First-principles data

gaseous PCl2(NiPr2), name: dichloro(diisopropylamino)phosphine by B2GP-PLYP-D3(BJ)//ωB97X-D3(BJ) (remark: not checked against measurements; the ion is at best metastable) -> IE_ad 8.29 eV
the gas-phase insertion MoHCp(CO)3 + SiF2 → Mo(SiHF2)Cp(CO)3 by transition-state theory with Eckart tunneling on ωB97M-V//ωB97X-D3(BJ) (remark: this method missed its lab check on rates; part of the path wasn't followed, so the barrier may be higher; may be far slower at low pressure) -> log10 of the fraction of collisions leading to reaction at 100 °C (high-pressure limit) -20.1, log10 of the fraction of collisions leading to reaction at 200 °C (high-pressure limit) -17.0, log10 of the fraction of collisions leading to reaction at 300 °C (high-pressure limit) -14.9, log10 of the fraction of collisions leading to reaction at 400 °C (high-pressure limit) -13.4
Ga_As near the Al₂O₃/In₀.₅Ga₀.₅As(110) interface, distance into In₀.₅Ga₀.₅As from interface 1 of 3.1 Å, interface 1 being the upper (110) face of In₀.₅Ga₀.₅As against Al₂O₃, neighbours 2 Ga + 2 In by HSE06 hybrid DFT (remark: one site in one model; this method missed its lab check) -> A_iso(69Ga) of the atom with the highest spin population, q = -1 -11.9 MHz
gallium on the silicon site near the interface of SiO₂ on polar-face GaN, interface 2 between GaN (N face, (000-1)) and amorphous SiO₂, 1.3 Å into the SiO₂, mixed site with 1 N and 3 O neighbours by TASK (remark: one site in one model; involves a charge at which the stack's own anions bond to each other; the same calculation in HSE06 missed its lab check) -> defect effective U parameter centered on charge state 0 -1.17 eV